ωB97M-V with measured sublimation enthalpies and rev-vdW-DF2's formation energy of the solid run on reaction 1/2 [RhCl(CO)2]2(g) + 4 SiH2Cl2(g) → RhSi(s) + 3 SiHCl3(g) + 2 CO(g) + 5/2 H2(g) (remark: this method missed its lab check) finished: reaction enthalpy at 298 K = -2.15 eV
ωB97M-V with measured sublimation enthalpies run on reaction Ir(C2H4)2Cp(g) + 37/2 O3(g) → Ir(s) + C2H4(g) + 7 CO2(g) + 37/2 O2(g) + 9/2 H2O(g) (remark: this method missed its lab check) finished: reaction enthalpy at 298 K = -75.82 eV
CCSD(T) with measured sublimation enthalpies run on reaction 2 MoOCl3(g) + 2/3 B2H6(g) → Mo(s) + MoO2Cl2(g) + 4/3 BCl3(g) + 2 H2(g) finished: reaction enthalpy at 298 K = -2.64 eV
CCSD(T) with measured sublimation enthalpies and rev-vdW-DF2's formation energy of the solid run on reaction Ni(PF3)4(g) + 6 SiH2Cl2(g) → NiSi2(s) + 4 SiHCl3(g) + 4 PF3(g) + 4 H2(g) finished: reaction enthalpy at 298 K = 0.10 eV
ωB97M(2) with measured sublimation enthalpies run on reaction Rh(C2H4)2Cp(g) + 9 O2(g) → Rh(s) + 9 CO2(g) + 13/2 H2(g) (remark: the same calculation in ωB97M-V missed its lab check) finished: reaction enthalpy at 298 K = -38.10 eV
ωB97M(2) with measured sublimation enthalpies run on the reaction Ru(CH2CHCH2)2(cod)(g) + 14 NH3(g) → Ru(s) + 14 HCN(g) + 25 H2(g), cod: 1,5-cyclooctadiene (remark: the same calculation in ωB97M-V missed its lab check) finished: reaction enthalpy at 298 K = 24.73 eV
CCSD(T) with measured sublimation enthalpies and rev-vdW-DF2's formation energy of the solid run on reaction 3 Ir(EtCp)(cod)(g) + 5 SiH3N(CH3)2(g) → Ir3Si5(s) + 3 cyclo[C(CHCH3)CHCHCHCH](g) + 3 CHCCCH(g) + 17/2 C2H2(g) + 5 HCN(g) + 28 H2(g), cod: 1,5-cyclooctadiene finished: reaction enthalpy at 298 K = 39.54 eV
ωB97M-V with measured sublimation enthalpies and rev-vdW-DF2's formation energy of the solid run on reaction CoCp(CO)2(g) + 2 Al(CH3)2Cl(g) + 3 H2(g) → CoAl(s) + Al(CH3)Cl2(g) + CH3CHCH2(g) + C2H4(g) + 2 CO(g) + 2 CH3(g) + CH4(g) (remark: this method missed its lab check) finished: reaction enthalpy at 298 K = 1.14 eV